DFT results

NaIn2GaBr4 [P2/m] / DFT-LDA / calculated direct gap E_g,dir 0.655 eV
AgHgInS₃ [Cm] / MS2 (remark: doubtful: the gap is so narrow that the bands may be crossed or inverted) / calculated bandgap energy 0.08 eV
InO₄Ta [F-43m] / DSH / calculated direct gap E_g,dir 8.897 eV
AsC₂SbY₄ [P-6m2] / r2SCAN meta-GGA / ΔE_f -0.91 eV atom⁻¹
La6Al2O [Fm-3m], -0.75% uniaxial strain along [110] / HSE06 hybrid DFT / mean atomic volume 29.1 Å3/atom
CV2 [P-3m1], +5.4% shear strain between [0001] and [1-100] / DFT (PBEsol) / lowest ω_opt(Γ) (< 0 if imaginary) 220.5 cm^-1
ordered In₀.₈Al₀.₂Sb [Imm2] / DFT-LDA (remark: doubtful: it includes the strain energy of another functional's geometry) / ΔE_f -0.09 eV atom⁻¹
GeLa₂MgO₆ [C2/m] / r2SCAN meta-GGA (remark: without LO-TO splitting) / top zone-centre optical mode 725 cm^-1
NbSiTa₂ [Ama2], (010) in-plane biaxial strain of +1%, no out-of-plane cell relaxation / r2SCAN+rVV10 / calculated bandgap energy 0.00 eV
Mo₄NbW [Cmm2] / SevenNet-l3i5 (machine-learned potential) / mean atomic volume 16.3 Å3/atom
AgCaNi₂Zn₂ [P-3m1] / r2SCAN meta-GGA / mass per unit volume 6.612 g cm⁻³ / average distance from each atom to its closest neighbor 2.587 angstrom / unit cell dimension a 4.194 angstrom / c-axis lattice parameter 6.530 angstrom / mean distance d_avg of the 10 nearest atoms from the Ni site 2.741 angstrom
AlGaMgSe₂Te₂ [C2] / LMBJ (remark: doubtful) / m_h* (harmonic average over directions) 1.014 m_0
BaCsF₃ [R3c], lattice parameters set to FrBaF₃ values / DFT (PBEsol) / calculated bandgap energy 5.73 eV
I₆K₂Po [I4/m] / PBEsol0 / calculated direct gap E_g,dir 3.252 eV
O₄SiTi [Cmmm] / DFT-LDA (remark: doubtful) / average ε_∞ 5.726 / static refractive index n(0) averaged over directions 2.393
GeK₂Mg₃P₄ [C222] / EV93 (remark: doubtful) / m_h* (harmonic average over directions) 0.861 m_0